DFT results

missing N atom near the interface of an Al₂O₃ film on Al₀.₂₅Ga₀.₇₅N(0001), 0.9 Å into the Al0.25Ga0.75N from interface 2, the N face, (000-1), of Al0.25Ga0.75N against Al2O3, total charge +2, reaction: H in the N vacancy → the vacancy + H on a nearby anion by HSE06 + transition-state theory with a kT/h prefactor (remark: one path at one site in one model; the products have a lower arrangement; not checked against measurements) => log10 of the zero-point-corrected reverse rate per second (at 125 °C) 10.3, log10 of the zero-point-corrected reverse rate per second (at 400 °C) 11.6
Ru(CO)₄* → Ru(CO)₃* + CO* on Al/Ru-terminated RuAl(110) by rev-vdW-DF2 (remark: this method puts whole depositions too far uphill; a bond is so stretched that an adsorbate may be little more than its pieces; a ligand is bound by another atom than usual) => reaction energy (each species adsorbed separately) 0.12 eV